formula; space group; theory; shear modulus of elasticity [GPa]; Young's modulus [GPa]; Poisson ratio (ν); ρ_calc [g cm⁻³]; incompressibility K [GPa]; elastic anisotropy index Aᵁ
AgPtO₂; P2/m, monoclinic; r²SCAN; 36.7; 101; 0.38; 10.2; 139; 2.6
La₄ScZn₅; P4/mmm, tetragonal; r²SCAN; 23.1; 60.4; 0.31; 6.24; 52.5; 1.5